Within r²SCAN+rVV10, an unsupported (010) nanosheet comprising 6 cationic layers of orthorhombic Pca21-HfO₂ (polar c axis, 2 O replaced with F (2 F per O) on each face of a 26 Å² surface cell) (remark: the same calculation in HSE06 missed its lab check; the k-mesh can miss a band edge) is found to have an E_vac − E_VBM(bulk) averaged over both surfaces of 7.68 eV.
Within B3LYP-D4/C-PCM with no outer waters, aqueous [Ru(HO2)2(OH)(H2O)3] (octahedral, doublet, ligand bound by 2 O, protonated at O ×2; ligand, in any protonation state: peroxide) is found to have an O–H distance for the bond involving the most positive hydrogen atom of 0.972 Å, an E_ZPE of 324.4 kJ/mol and a coordination number of Ru of 6.
Within rev-vdW-DF2//r²SCAN+rVV10, the etch step *MoOCl3 + *Cl → MoOCl4(g) (the Mo is an adatom, and takes Cl from the terrace) on Mo(110) with 5.4 Cl/nm² on the terrace (1.12 nm^2 surface supercell) (remark: not checked against measurements; the saddle may be that of another motion) is found to have an overall barrier including desorption (largest rise from any state to a later one) of 5.63 eV.
Within harmonic transition-state theory on RPBE//rev-vdW-DF2, scission of surface-bound CCC into surface-bound C2 and a carbon adatom on Ir(211) (remark: the barrier may be too low, as DFT didn't follow the whole path) is found to have a log10(kf/s⁻¹) at 200 °C of -1.2, a log10(kf/s⁻¹) at 300 °C of 1.2, a log10(kf/s⁻¹) at 400 °C of 3.0 and a log10 of the site-normalized backward rate constant in s⁻¹ at unit coverages, 300 °C of -5.2.
Within PBEsol, tetragonal (P42/nmc) Hf₀.₅Zr₀.₅O₂ co-doped with Y on 12.5% and Ti on 6.25% of the cation sites, with compensating vacancies on 3.12% of the O sites (zero stress, one Hf₁₃Zr₁₃Y₄Ti₂O₆₂ special quasirandom structure (SQS)) (remark: not checked against measurements; the tetragonal cell is distorted, and is tetragonal only on average) is found to have a shortest lattice parameter of the pseudocubic cell of 5.087 Å, an intermediate edge length of the pseudocubic cell of 5.102 Å and a longest pseudocubic lattice parameter of 5.164 Å.
one N atom replacing one O atom in a-InGaZnO₄ cooled at a rate of 3 K ps⁻¹ (oxygen site, original nearest neighbors: Ga 1.85 Å, Zn 2.03 Å, Zn 2.07 Å, Zn 2.09 Å) was studied in HSE06 (remark: a learned potential made the glass; not checked against measurements, and a related check on crystals missed; a single hole may be bound too weakly; one site in one model; includes a lasting rearrangement of the glass), where its (+/0) charge transition level below the CBM equals 0.63 eV, its (0/−) charge transition level below the CBM equals 1.08 eV, its (+/0) charge transition level above the VBM equals 2.02 eV and its (0/−) charge transition level above the VBM equals 1.57 eV.
Within r²SCAN+rVV10, polar Pca2₁ HfO₂ containing Sr on 3.12% of cation sites together with compensating O-site vacancies on 1.56% of O sites ((001) film, εxx = εyy = +3%, single SQS cell (Hf₃₁SrO₆₃)) is found to have a cell volume normalized per cation site of 34.85 Å^3, a mean polar displacement of the anions from their fluorite sites of 0.234 Å and a mean in-plane stress (tensile positive) of 10.9 GPa.
(Ga, Ta):ZrO₂, antipolar orthorhombic Pbca, Ga/(all cations) = 6.25%, Ta/(all cations) = 6.25% (zero stress, one Zr₂₈Ga₂Ta₂O₆₄ special quasirandom structure (SQS)) was studied in PBEsol (remark: not checked against measurements), where its computed bandgap energy (counting any defect levels) equals 3.55 eV.
Within CCSD(T)//ωB97X-D3(BJ), the gas-phase dissociative ionization e⁻ + InH2(NHtBu) → InH2 + NHtBu⁺ (rearranged) + 2 e⁻ (remark: not checked against measurements) is found to have a thermochemical onset at 0 K of 8.16 eV.
Within transition-state theory on HSE06-D3(BJ)//r²SCAN+rVV10 with a CCSD(T) cluster correction, the reaction H2O(g) → OH* + H* (dissociative adsorption) at the two atoms of the upper terrace's last dimer (bare Si and bare Si) on 2×1-reconstructed Si(001) with rebonded SB steps, otherwise H-terminated (periodic surface cell, 4.73 nm²) (remark: r2SCAN+rVV10 missed its lab check on barriers) is found to have a log10 of the rate constant in s⁻¹ from the adsorbed state at 800 °C of 11.7 and a log10 of the rate constant in s⁻¹ from the adsorbed state at 1000 °C of 11.9.
A Zn atom (bonded to 4 O; 3.54 Å from the defect) at an O vacancy holding one H (charge +1; as H on metal; the missing O was bonded to 2 In and 1 Zn; nearest metals In at 2.0 Å, Zn at 2.1 Å, In at 2.2 Å, In at 3.1 Å and Zn at 3.7 Å) in In-Zn-O in the amorphous phase (In:Zn at. ratio 1:1) was studied in r²SCAN (remark: such values missed their lab check; a learned potential made the glass), where its QCC C_Q for Zn-67 equals 18.4 MHz and its ηQ equals 0.23.
Within r²SCAN+rVV10, a free-standing (110) film of 16 cation layers cut from rock salt (Fm-3m) ZnO (bare) (remark: not checked against measurements) is found to have a layer-resolved ECoN averaged over both slab faces, cation layer 1 from the surface of 3.9, a layer-resolved ECoN averaged over both slab faces, cation layer 2 from the surface of 5.8, a layer-resolved ECoN averaged over both slab faces, cation layer 3 from the surface of 6.0, a layer-resolved ECoN averaged over both slab faces, cation layer 4 from the surface of 6.0, a layer-resolved ECoN averaged over both slab faces, cation layer 5 from the surface of 6.0 and a layer-resolved ECoN averaged over both slab faces, cation layer 6 from the surface of 6.0.
an isolated pair of neutral N and Lu atoms (lowest electronic state found, the interaction energy over the bare nuclei's repulsion) was studied in scalar-relativistic r²SCAN (remark: not checked against measurements), where its ratio of the interatomic potential to the unscreened nuclear Coulomb repulsion at 1.1 Å equals 0.00340, its ratio of the interatomic potential to the unscreened nuclear Coulomb repulsion at 1.2 Å equals 0.00191, its ratio of the interatomic potential to the unscreened nuclear Coulomb repulsion at 1.3 Å equals 0.000902, its ratio of the interatomic potential to the unscreened nuclear Coulomb repulsion at 1.4 Å equals 0.000196, its ratio of the interatomic potential to the unscreened nuclear Coulomb repulsion at 1.5 Å equals -0.000302 and its ratio of the interatomic potential to the unscreened nuclear Coulomb repulsion at 1.6 Å equals -0.000644.
wurtzite-type AlN with calcium substituted on 8.33% and silicon on 8.33% of the cation sites ((0001) film, εxx = εyy = +3%, single SQS cell (Al₄₀Ca₄Si₄N₄₈)) was studied in r²SCAN+rVV10 (remark: not checked against measurements), where its cell length a equals 3.235 Å and its c equals 4.926 Å.
the gas-phase dissociative ionization e⁻ + Mo(NCMe)2 → Mo(NCMe) + MeCN⁺ + 2 e⁻ (NCMe: acetonitrile) was studied in B2GP-PLYP-D3(BJ)//ωB97X-D3(BJ) (remark: not checked against measurements), where its thermochemical onset at 0 K equals 12.54 eV.
R-type 2L-MoSe₂ in a sliding-induced stacking transition from AbA BcB to AbA CaC (compressive normal stress of 8 GPa across the layers, letters run bottom to top, capital letters denote anions) was studied in rev-vdW-DF2 (remark: not checked against measurements; sensitive to the choice of valence shells), where its line energy of a shear domain wall in the Frenkel-Kontorova model equals 1.791 eV/nm, its tensile domain-wall energy per unit length in the FK model equals 2.861 eV/nm and its Frenkel–Kontorova width of a tensile-type domain wall equals 3.01 nm.